formula & space group & case & theory & remark & result \\
\hline
Zn$_3$SSe$_2$ & P$\bar{3}$m1, No. 164 & - & r2SCAN+D4 & doubtful & density of states within about 0.2 eV of the Fermi level 0.202 states/eV per atom \\
NbP & P6$_3$/mmc, No. 194 & starting prototype: NiAs & revPBE & - & density of states within about 0.2 eV of the Fermi level 0.425 states/eV per atom \\
ThCu$_2$Pb$_2$ & P4/nmm, No. 129 & at the lattice parameters of ThCu$_2$Sn$_2$ & r²SCAN & - & density of states within about 0.2 eV of the Fermi level 0.254 states/eV per atom \\
VNiF & R3m, No. 160 & - & DFT-LDA & - & density of states within about 0.2 eV of the Fermi level 0.996 states/eV per atom; mean Fermi velocity 2.498 10⁵ m/s \\
alpha-WC & - & - & revPBE & - & density of states within about 0.2 eV of the Fermi level 0.142 states/eV per atom \\
AgIn$_2$Sn$_2$ & I4/mmm, No. 139 & - & optB88-vdW & - & density of states within about 0.2 eV of the Fermi level 0.461 states/eV per atom \\
NbSn$_2$Te$_6$ & C2/m, No. 12 & at the lattice parameters of NbPt$_2$Te$_6$ & GGA-PBEsol & - & density of states within about 0.2 eV of the Fermi level 0.569 states/eV per atom \\
Hf2SiNb2N5 & Immm & - & GGA-PBEsol & - & density of states within about 0.2 eV of the Fermi level 0.360 states/eV per atom \\
alpha-Sn & - & (001) biaxial strain, ε = -0.5% & GGA-PBE & - & density of states within about 0.2 eV of the Fermi level 0.084 states/eV per atom; energy relative to the unstrained cell 0.358 meV/atom; mean in-plane stress, positive in tension -0.277 GPa \\
Ag$_2$NiSn & Fm$\bar{3}$m, No. 225 & - & DFT-LDA & - & density of states within about 0.2 eV of the Fermi level 0.465 states/eV per atom; mean Fermi velocity 7.005 10⁵ m/s \\
Lu2PtCoC2 & Pmmm & - & GGA-PBE & - & density of states within about 0.2 eV of the Fermi level 0.493 states/eV per atom \\
HfSiC$_2$ & P$\bar{6}$m2, No. 187 & - & rev-vdW-DF2 & - & density of states within about 0.2 eV of the Fermi level 0.187 states/eV per atom; mean Fermi velocity 4.742 10⁵ m/s \\
LaIr$_3$Ge$_2$ & P6/mmm, No. 191 & ε_[1$\bar{1}$00] = +3%, uniaxial & AM05 & - & density of states within about 0.2 eV of the Fermi level 0.316 states/eV per atom; energy relative to the unstrained cell 12.89 meV/atom; uniaxial stress, positive in tension 7.683 GPa \\
Bi$_2$LuAlO$_6$ & P4/mmm, No. 123 & at the lattice parameters of Bi$_2$ScAlO$_6$ & r²SCAN & - & density of states within about 0.2 eV of the Fermi level 0.108 states/eV per atom \\
ZrSnTe$_4$ & P$\bar{3}$m1, No. 164 & (0001) biaxial strain, ε = -0.5% & r2SCAN+rVV10 & - & density of states within about 0.2 eV of the Fermi level 0.257 states/eV per atom \\
ordered Na$_{0.5}$Li$_{0.5}$MnSe$_2$ & Pm, No. 6 & - & GGA-PBE & doubtful: the average over energy may be far from the value at the Fermi level itself, and can even change the other way & density of states within about 0.2 eV of the Fermi level 0.419 states/eV per atom \\